DFT results

We ran PBEsol on tetragonal Ge4NiPd4PtRu2 (I-42m, No. 121) (remark: doubtful: the cell and its end members may not have kept one structure) and found that its energy of mixing from RuPd2NiGe2 and RuPd2PtGe2 in the P-4m2 structure is 9.426 meV/atom.